Simulation summary

Crystal, Space group, System, Functional, Remark, Highest-frequency Γ mode without LO–TO splitting [cm⁻¹]
RbNaTa2O6, P4/mmm, -, DFT-PBE, without LO-TO splitting, 831
Ge2Si, "I-4m2, no. 119", "+2% biaxial strain in the (001) plane, other dimensions held", DFT-r2SCAN, without LO-TO splitting, 392